First-principles data

Q: What does PBEsol give for TiTa2W3 (P-3m1)?
A: The single-crystal elastic constant C33 is 346.0 GPa, the single-crystal elastic constant C44 is 78.90 GPa, the unscreened plasma energy averaged over polarisation directions is 6.299 eV, the free-carrier plasma energy in the ab plane is 6.567 eV, the c-axis Drude plasma frequency is 5.726 eV and the directionally averaged resistivity–mean free path product is 6.404 10⁻¹⁶ Ω m².

Q: What does PBEsol give for TlPbGaF6 (P3)?
A: The single-crystal elastic constant C33 is 11.03 GPa, the single-crystal elastic constant C44 is 10.99 GPa, the ν_VRH is 0.191, the longitudinal wave speed cL in a polycrystal is 2.008 km/s, the transverse sound velocity vt of the polycrystalline aggregate is 1.240 km/s and the elastic-constant Debye temperature TD is 160.3 K.

Q: What does PBEsol give for Ti3Rh3Ni2B (P-62m)?
A: The single-crystal elastic constant C33 is 387.6 GPa, the single-crystal elastic constant C44 is 100.3 GPa, the maximum zone-centre phonon frequency ω_max of the modelled cell is 560.8 cm-1, the ν_VRH is 0.294, the longitudinal wave speed cL in a polycrystal is 6.620 km/s and the transverse sound velocity vt of the polycrystalline aggregate is 3.578 km/s.

Task: estimate the PBEsol result for B2PSb (R3m).
Answer: single-crystal elastic constant C33 319.7 GPa, single-crystal elastic constant C44 96.85 GPa, ν_VRH 0.172, empirical Vickers hardness estimate 16.32 GPa, longitudinal wave speed cL in a polycrystal 7.439 km/s and transverse sound velocity vt of the polycrystalline aggregate 4.681 km/s

Q: What does PBEsol give for MgSc3Pt2 (P4/mmm)?
A: The single-crystal elastic constant C33 is 98.19 GPa, the single-crystal elastic constant C44 is 52.59 GPa, the ν_VRH is 0.293, the longitudinal wave speed cL in a polycrystal is 4.283 km/s, the transverse sound velocity vt of the polycrystalline aggregate is 2.317 km/s and the elastic-constant Debye temperature TD is 289.7 K.

Task: estimate the PBEsol result for Pd8Ga (I4/mmm).
Answer: single-crystal elastic constant C33 236.7 GPa, single-crystal elastic constant C44 81.56 GPa, ν_VRH 0.381, longitudinal wave speed cL in a polycrystal 4.774 km/s, transverse sound velocity vt of the polycrystalline aggregate 2.097 km/s and elastic-constant Debye temperature TD 289.6 K

Q: What does HSE06 give for TiPt2Ga (P63/mmc)?
A: The single-crystal elastic constant C33 is 338.1 GPa, the single-crystal elastic constant C44 is 33.91 GPa, the ν_VRH is 0.366, the longitudinal wave speed cL in a polycrystal is 4.621 km/s, the transverse sound velocity vt of the polycrystalline aggregate is 2.127 km/s and the elastic-constant Debye temperature TD is 283.7 K.

Q: What does PBEsol give for MgCu2SiSe4 (I-42m)?
A: The single-crystal elastic constant C33 is 82.86 GPa, the single-crystal elastic constant C44 is 33.20 GPa, the ν_VRH is 0.341, the longitudinal wave speed cL in a polycrystal is 4.586 km/s, the transverse sound velocity vt of the polycrystalline aggregate is 2.253 km/s and the elastic-constant Debye temperature TD is 270.6 K.

Task: estimate the PBEsol result for ordered Cd0.5Hg0.5S (I-42d).
Answer: single-crystal elastic constant C33 73.34 GPa, single-crystal elastic constant C44 25.24 GPa, ν_VRH 0.374, longitudinal wave speed cL in a polycrystal 3.657 km/s, transverse sound velocity vt of the polycrystalline aggregate 1.638 km/s and elastic-constant Debye temperature TD 187.8 K

Q: What does PBEsol give for Nb4AlC2P (P-6m2)?
A: The single-crystal elastic constant C33 is 317.8 GPa, the single-crystal elastic constant C44 is 171.3 GPa, the ν_VRH is 0.237, the longitudinal wave speed cL in a polycrystal is 7.446 km/s, the transverse sound velocity vt of the polycrystalline aggregate is 4.374 km/s and the elastic-constant Debye temperature TD is 600.8 K.

Task: estimate the PBEsol result for MgTiZr2C (P4/mmm).
Answer: single-crystal elastic constant C33 250.4 GPa, single-crystal elastic constant C44 82.45 GPa, unscreened plasma energy averaged over polarisation directions 3.597 eV, free-carrier plasma energy in the ab plane 3.635 eV, c-axis Drude plasma frequency 3.520 eV and directionally averaged resistivity–mean free path product 14.65 10⁻¹⁶ Ω m²

Q: What does vdW-DF-cx give for HfSeH2 (R3m)?
A: The single-crystal elastic constant C33 is 255.4 GPa, the single-crystal elastic constant C44 is 57.94 GPa, the ν_VRH is 0.230, the longitudinal wave speed cL in a polycrystal is 4.934 km/s, the transverse sound velocity vt of the polycrystalline aggregate is 2.921 km/s and the elastic-constant Debye temperature TD is 423.0 K.

Task: estimate the PBEsol result for LaSnSbSe6 (P312).
Answer: single-crystal elastic constant C33 62.91 GPa, single-crystal elastic constant C44 17.08 GPa, ν_VRH 0.397, longitudinal wave speed cL in a polycrystal 3.502 km/s, transverse sound velocity vt of the polycrystalline aggregate 1.448 km/s and elastic-constant Debye temperature TD 159.5 K

Q: What does PBEsol give for Sc3ZnAl3Si2 (P-62m)?
A: The single-crystal elastic constant C33 is 167.2 GPa, the single-crystal elastic constant C44 is 79.45 GPa, the ν_VRH is 0.238, the longitudinal wave speed cL in a polycrystal is 7.083 km/s, the transverse sound velocity vt of the polycrystalline aggregate is 4.156 km/s and the elastic-constant Debye temperature TD is 535.1 K.

Q: What does HSE06 give for HfTaNi6 (P-6m2)?
A: The single-crystal elastic constant C33 is 384.8 GPa, the single-crystal elastic constant C44 is 71.66 GPa, the ν_VRH is 0.307, the longitudinal wave speed cL in a polycrystal is 5.364 km/s, the transverse sound velocity vt of the polycrystalline aggregate is 2.833 km/s and the elastic-constant Debye temperature TD is 409.1 K.

Task: estimate the PBEsol result for Pt5Ga (P-62m).
Answer: single-crystal elastic constant C33 339.0 GPa, single-crystal elastic constant C44 35.95 GPa, ν_VRH 0.410, longitudinal wave speed cL in a polycrystal 4.072 km/s, transverse sound velocity vt of the polycrystalline aggregate 1.589 km/s and elastic-constant Debye temperature TD 217.8 K

Q: What does PBEsol give for TaWMoN3 (R3)?
A: The single-crystal elastic constant C33 is 780.2 GPa, the single-crystal elastic constant C44 is 164.0 GPa, the ν_VRH is 0.274, the longitudinal wave speed cL in a polycrystal is 6.904 km/s, the transverse sound velocity vt of the polycrystalline aggregate is 3.853 km/s and the elastic-constant Debye temperature TD is 589.0 K.

Task: estimate the PBEsol result for YIr (P63/mmc).
Answer: single-crystal elastic constant C33 216.1 GPa, single-crystal elastic constant C44 45.33 GPa, ν_VRH 0.348, longitudinal wave speed cL in a polycrystal 4.045 km/s, transverse sound velocity vt of the polycrystalline aggregate 1.953 km/s and elastic-constant Debye temperature TD 232.2 K

Q: What does PBEsol give for Y2HfIn3 (P4/mmm)?
A: The single-crystal elastic constant C33 is 110.9 GPa, the single-crystal elastic constant C44 is 62.97 GPa, the unscreened plasma energy averaged over polarisation directions is 4.054 eV, the free-carrier plasma energy in the ab plane is 4.528 eV, the c-axis Drude plasma frequency is 2.880 eV and the directionally averaged resistivity–mean free path product is 13.99 10⁻¹⁶ Ω m².

Task: estimate the rVV10 result for SrPbCu2O2Se2 (P3m1).
Answer: single-crystal elastic constant C33 67.33 GPa, single-crystal elastic constant C44 19.54 GPa, ν_VRH 0.370, longitudinal wave speed cL in a polycrystal 3.658 km/s, transverse sound velocity vt of the polycrystalline aggregate 1.663 km/s and elastic-constant Debye temperature TD 204.0 K

Task: estimate the HSE06 result for MgZrSb (P4/nmm).
Answer: single-crystal elastic constant C33 166.6 GPa, single-crystal elastic constant C44 39.24 GPa, ν_VRH 0.256, longitudinal wave speed cL in a polycrystal 4.871 km/s, transverse sound velocity vt of the polycrystalline aggregate 2.789 km/s and elastic-constant Debye temperature TD 324.0 K

Q: What does PBEsol give for SrCuSn (P63/mmc)?
A: The single-crystal elastic constant C33 is 43.60 GPa, the single-crystal elastic constant C44 is 25.32 GPa, the ν_VRH is 0.318, the longitudinal wave speed cL in a polycrystal is 3.590 km/s, the transverse sound velocity vt of the polycrystalline aggregate is 1.854 km/s and the elastic-constant Debye temperature TD is 207.8 K.

Q: What does PBEsol give for W3NbGeSi7 (P4mm)?
A: The single-crystal elastic constant C33 is 496.3 GPa, the single-crystal elastic constant C44 is 202.9 GPa, the ν_VRH is 0.174, the longitudinal wave speed cL in a polycrystal is 7.024 km/s, the transverse sound velocity vt of the polycrystalline aggregate is 4.411 km/s and the elastic-constant Debye temperature TD is 603.0 K.

Q: What does PBEsol give for Nb7Au (P4/mmm)?
A: The single-crystal elastic constant C33 is 279.8 GPa, the single-crystal elastic constant C44 is 51.16 GPa, the ν_VRH is 0.386, the longitudinal wave speed cL in a polycrystal is 5.000 km/s, the transverse sound velocity vt of the polycrystalline aggregate is 2.156 km/s and the elastic-constant Debye temperature TD is 279.7 K.